{"compound": "monoclinic hafnia", "system": "hydrogen interstitial complexed with hafnium-site tungsten, charge 0, spin 1/2, about C1 symmetry, nucleus: H with 1 W at 1.64 Å, part of the defect, 1.64 Å from the atom with the most spin", "method": "HSE", "smallest-magnitude principal value of the ¹H hyperfine tensor [MHz]": -35.2, "¹H hyperfine parameter A2 (principal values ordered by magnitude) [MHz]": -66.1, "largest-magnitude eigenvalue of A(¹H) [MHz]": -68.9}
{"compound": "cubic yttria", "space_group": "Ia3̄, no. 206", "system": "hydrogen interstitial complexed with yttrium-site hafnium, charge +1, spin 1/2, on the Y site with 6 O at a mean 2.28 Å, about C1 symmetry, nucleus: H with 6 O at 2.38 to 2.59 Å and 4 Y at 2.41 to 2.49 Å, part of the defect and with the most spin", "method": "HSE", "remark": "this charge is never the stable one", "smallest-magnitude principal value of the ¹H hyperfine tensor [MHz]": 1122, "¹H hyperfine parameter A2 (principal values ordered by magnitude) [MHz]": 1124, "largest-magnitude eigenvalue of A(¹H) [MHz]": 1126}
{"compound": "MgO", "space_group": "Fm-3m", "system": "Sc on Mg's site next to interstitial H, charge +1, spin 1/2, about C3v symmetry, nucleus: H with 4 O at 1.74 to 1.98 Å, 3 Mg at 1.88 Å and 1 Sc at 1.93 Å, part of the defect and with the most spin", "method": "HSE", "remark": "this charge is never the stable one", "smallest-magnitude principal value of the ¹H hyperfine tensor [MHz]": 1066, "¹H hyperfine parameter A2 (principal values ordered by magnitude) [MHz]": 1066, "largest-magnitude eigenvalue of A(¹H) [MHz]": 1073}
{"compound": "w-aluminum nitride", "system": "hydrogen interstitial complexed with aluminum-site boron, charge 0, spin 1/2, about Cs symmetry, nucleus: H with 1 N at 1.02 Å, part of the defect, 1.88 Å from the atom with the most spin", "method": "HSE", "remark": "this charge is never the stable one", "smallest-magnitude principal value of the ¹H hyperfine tensor [MHz]": -6.89, "¹H hyperfine parameter A2 (principal values ordered by magnitude) [MHz]": -7.10, "largest-magnitude eigenvalue of A(¹H) [MHz]": 16.0}
{"compound": "zircon-type hafnium orthosilicate", "system": "hydrogen interstitial complexed with hafnium-site titanium, charge 0, spin 1/2, about C1 symmetry, nucleus: H with 1 O at 0.98 Å, part of the defect, 2.42 Å from the atom with the most spin", "method": "HSE", "smallest-magnitude principal value of the ¹H hyperfine tensor [MHz]": -3.55, "¹H hyperfine parameter A2 (principal values ordered by magnitude) [MHz]": -4.58, "largest-magnitude eigenvalue of A(¹H) [MHz]": 13.9}